At the SevenNet-0 (machine-learned potential) level, Hf₅ZrMnZn₅ in Imm2 shows a heat of formation of -0.21 eV atom⁻¹. At the r2SCAN+rVV10 level, SnGe₂S₃ in P2₁/m shows an atomic volume of 22.8 Å^3/atom.